Computed values

r2SCAN meta-GGA gives AgTcO4 (space group I4_1/amd, tetragonal) a formation energy of -1.19 eV/atom.
r2SCAN meta-GGA predicts that Lu4Ni3Si3I (space group P-6m2, hexagonal) has a shear modulus of 36 GPa and a Young's modulus of 96 GPa.
G0W0 with spin-orbit coupling predicts that Ba4PtSe3 (space group Pm-3m, cubic) has a calculated band gap of 2.94 eV.
r2SCAN meta-GGA gives Lu4CoIr3 (space group Im-3m, cubic) a density of 15.07 g/cm³, an energy above competing phases of 0 meV/atom, a cohesive energy of 6.27 eV/atom and a states at Fermi level of 0.22 per eV per atom.
HSE06 hybrid DFT predicts that ScHf4TaO12 (space group P2_1, monoclinic) has a formation energy of -3.52 eV/atom.
r2SCAN meta-GGA gives the YZr2N (1 0 0) surface (space group Cmmm, orthorhombic) a work function of 3.64 eV.
r2SCAN meta-GGA gives the W2C (2 1 0) surface (space group Pnnm, orthorhombic) a surface energy of 2.93 J/m2.
r²SCAN+rVV10 gives the KBe6I13 (3-1-21) surface (space group R-3, rhombohedral) a surface energy of 0.24 J/m2.